compound & symmetry & theory & surface energy γ [J m-2] \\
\hline
BaYSnS(010) slab & No. 63 & r²SCAN & 0.35 \\